We ran DFT (r2SCAN) on a (111) slab of TaO (Pm3̄m) and found that its work function Φ is 4.45 eV.
When CdSnSe₂ (Cmc2₁) is calculated with DFT (r2SCAN), the formation energy from the elements is -0.55 eV/atom.
When K₂BiInS₄ (P2/c) is calculated with hybrid DFT (HSE06), the theoretical electronic band gap is 2.70 eV.
When BaSr2BiIBr2 (P4/mmm) is calculated with hybrid DFT (HSE06), the magnetic moment per atom is 0.00 μB per atom.
When a (0001) slab of Co₅Si (P6₃/mmc) is calculated with DFT (r2SCAN), the work function Φ is 4.69 eV.
When RbMoS2 (P21/m) is calculated with r²SCANh, the average volume per atom is 22.9 Å3/atom.
When WIr₂ (Pnma) is calculated with DFT (r2SCAN), the D_calc is 21.52 g cm⁻³, the E_hull (compound itself excluded from the hull) is -22 meV per atom, the cohesive energy Ec is 7.76 eV/atom and the D(EF) is 0.24 per eV per atom.
We ran DFT (r2SCAN) on a neutral Ge vacancy in Ge5Te2S8 (P-4) (Ge-rich) and found that its E_form is 0.42 eV.
When Au₂Al₃Pb (P3̄m1) is calculated with DFT-PBEsol, the average volume per atom is 20.6 Å3/atom.
We ran DFT (r2SCAN) on the (114) surface of TiAl3 (I4/mmm) and found that its work function Φ is 4.27 eV.
When Ti2PtB3 (P-3m1) is calculated with DFT (r2SCAN), the D_calc is 8.62 g cm⁻³, the E_hull (compound itself excluded from the hull) is 96 meV per atom, the cohesive energy Ec is 6.59 eV/atom and the D(EF) is 0.19 per eV per atom.
When MgGaF₅ (P1̄) is calculated with DFT (r2SCAN), the formation energy from the elements is -3.26 eV/atom.